Computed values

Calculations on a C atom (bonded to 3 F and C) of intact adsorbed CF3COOH on dried a-SiO₂ slab with a free OH coverage of 1.4 nm⁻² and strained Si exposed at the surface (adsorbed at a surface density of 0.69 × 10¹⁴ per cm²) with PBEsol ΔSCF on r2SCAN+rVV10 geometries (remark: its lab check passed, but had no case like this; one small patch, and a learned potential made the glass; the surface is metastable, as it has a lower form; at best metastable, as a reacted form is lower; less sure, as electrons probably drifted into a level that the hole pulls down) yield a C 1s BE (vs. E_vac of the adsorbate-free surface, one-point calibration to experiment) of 299.52 eV.